With MS2, we obtain for Na2SrS2 [P-3m1] (remark: doubtful: it includes the strain energy of another functional's geometry) a ΔHf of -1.64 eV per atom.
Calculations on tetragonal BiCaO2I [I4mm, no. 107] with DFT (r2SCAN) yield a calculated smallest valence-to-conduction band gap at the same k-point of 2.726 eV.
Calculations on alpha-Bi2O3 with B3LYP yield a calculated smallest valence-to-conduction band gap at the same k-point of 4.013 eV. In the lab, Bi2O3 (β, tetragonal, P-421c) shows a band gap of 2.58 eV.
With SevenNet-l3i5 (machine-learned potential), we obtain for hexagonal CoWGe [P6_3mc, no. 186] an elastic constant C44 of 44.62 GPa, a Poisson's ratio (Voigt–Reuss–Hill average) of 0.374, a polycrystalline longitudinal sound velocity of 4.602 km/s, a polycrystalline transverse sound velocity of 2.062 km/s and a Debye temperature from elastic constants of 289.7 K.
Calculations on trigonal Hf3SSe2Te3 [P3m1, no. 156] (-4.5% biaxial strain in the (0001) plane, other dimensions held) with MS-B86bl yield an electronic DOS in a window of about ±0.2 eV centered on the Fermi energy of 0.262 states/eV per atom.
Calculations on monoclinic AgLiO2 [C2/m, no. 12] with PBEsol+D3 yield a mean atomic volume of 10.5 Å^3/atom.
With DFT (PBEsol), we obtain for L12 CrPt3 [Pm-3m] (+2.25% biaxial strain in the (110) plane) a calculated electronic band gap of 0.00 eV.
Calculations on monoclinic Ta2AlLuO8 [P2/m, no. 10] with DFT (r2SCAN) (remark: doubtful) yield an electron effective mass of 0.95 m_e.
With MS2, we obtain for rhombohedral Al2RhBa [R-3m, no. 166] an electronic DOS in a window of about ±0.2 eV centered on the Fermi energy of 0.735 states/eV per atom and a mean magnitude of the group velocity on the Fermi surface of 4.930 10⁵ m/s.
With r2SCANh+SOC, we obtain for NaZnCdGaO4 [I-4] a NaCd2GaO4–NaZn2GaO4 mixing energy (I-42m endmembers as reference) of -7.222 meV/atom.
With DFT (LDA), we obtain for monoclinic Ga2AlInAs2Sb2 [Pm, no. 6] a mean atomic volume of 26.3 Å^3/atom.
With DFT (LDA), we obtain for half-Heusler PdZrGe an elastic constant C44 of 78.03 GPa, a Poisson's ratio (Voigt–Reuss–Hill average) of 0.323, a polycrystalline longitudinal sound velocity of 5.401 km/s, a polycrystalline transverse sound velocity of 2.762 km/s and a Debye temperature from elastic constants of 348.9 K.
Calculations on orthorhombic CoMn [Pmma, no. 51] (+0.5% biaxial strain in the (001) plane) with DFT (r2SCAN) yield a mean atomic volume of 10.1 Å^3/atom.
With hybrid DFT (HSE06), we obtain for α-Sn [Fd-3m] (-1% biaxial strain in the (110) plane) a lowest q = 0 optical phonon frequency ν_opt (minus sign if imaginary) of 197.4 cm-1.
With DFT (r2SCAN), we obtain for Ga4AlAs5 [Imm2] a lowest q = 0 optical phonon frequency ν_opt (minus sign if imaginary) of 66.67 cm-1, a lattice thermal conductivity at room temperature, averaged over x, y and z of 31.96 W m⁻¹ K⁻¹ and a directionally averaged lattice thermal conductivity at room temperature without isotope scattering of 32.49 W m⁻¹ K⁻¹.
With DFT (PBEsol), we obtain for cubic CuSi2 [Fm-3m, no. 225] a mean atomic volume of 14.7 Å^3/atom.
Calculations on orthorhombic SnHfO4 [Cmmm, no. 65] (at 5 GPa) with DFT (r2SCAN) yield a lowest q = 0 optical phonon frequency ν_opt (minus sign if imaginary) of 108.3 cm-1, a lattice thermal conductivity at room temperature, averaged over x, y and z of 36.76 W m⁻¹ K⁻¹ and a directionally averaged lattice thermal conductivity at room temperature without isotope scattering of 37.51 W m⁻¹ K⁻¹.
Calculations on Mg2TeS [Cm] with DFT (r2SCAN) yield a mean atomic volume of 27.7 Å^3/atom.
Calculations on monoclinic TiZrHf4N4 [P2/m, no. 10] with r2SCAN+D3(BJ)-ATM yield an electronic DOS in a window of about ±0.4 eV centered on the Fermi energy of 0.407 states/eV per atom and a Hf2ZrN2–Hf2TiN2 mixing energy (R-3m endmembers as reference) of 11.40 meV/atom.
With MS-B86bl, we obtain for rhombohedral ZrMgO3 [R3c, no. 161] a ΔHf of -3.05 eV per atom.
Calculations on tetragonal TaBiSe4 [I4_1/a, no. 88] with DFT (PBEsol) (remark: doubtful: the cell is unstable against strain in DFT) yield an elastic constant C11 of 85.01 GPa, an elastic constant C12 of 52.05 GPa, an elastic constant C13 of 42.57 GPa, an elastic constant C33 of 60.93 GPa and an elastic constant C44 of -0.44 GPa.
With SevenNet-0 (machine-learned potential), we obtain for rhombohedral FeMn3Lu2 [R-3m, no. 166] an elastic constant C44 of 20.05 GPa, a Poisson's ratio (Voigt–Reuss–Hill average) of 0.415, a polycrystalline longitudinal sound velocity of 3.445 km/s, a polycrystalline transverse sound velocity of 1.315 km/s and a Debye temperature from elastic constants of 180.1 K.
With DFT (PBEsol), we obtain for rhombohedral HgMgLi2N2 [R3m, no. 160] a lowest q = 0 optical phonon frequency ν_opt (minus sign if imaginary) of 111.3 cm-1.
With DFT (r2SCAN), we obtain for orthorhombic Ti2SiGe [Pmmm, no. 47] a mean atomic volume of 15.2 Å^3/atom.
With DFT (LDA), we obtain for monoclinic AlInPSb [P2_1/m, no. 11] a mean atomic volume of 21.7 Å^3/atom.
With DFT (r2SCAN), we obtain for CsSiS3 [P-1] (+1.5% uniaxial strain along [100], other dimensions held) a low-frequency dielectric constant of 8.1.
Calculations on monoclinic VCa2N3 [C2/c, no. 15] (on the lattice of Ca2NbN3) with hybrid DFT (HSE06) yield a calculated smallest valence-to-conduction band gap at the same k-point of 1.633 eV.
Calculations on hexagonal Co3N [P6_322, no. 182] with HISS (remark: doubtful: the cell isn't fully relaxed) yield a calculated electronic band gap of 0.00 eV.
With hybrid DFT (HSE06), we obtain for tetragonal Cd2SiO4 [I-42d, no. 122] a calculated smallest valence-to-conduction band gap at the same k-point of 3.203 eV.
With DFT (PBEsol), we obtain for orthorhombic AgYSSe [Cmm2, no. 35] (+0.75% uniaxial strain along [010]) (remark: without LO-TO splitting) an ω_max(Γ) of 301 cm-1.
Calculations on MgCd3O4 [Pmmm] with DFT (r2SCAN) yield a lowest q = 0 optical phonon frequency ν_opt (minus sign if imaginary) of 75.62 cm-1.
Calculations on tetragonal GeSe2 [P4_2/mnm, no. 136] with PET-OMAD-S (machine-learned potential) yield a mean atomic volume of 23.3 Å^3/atom.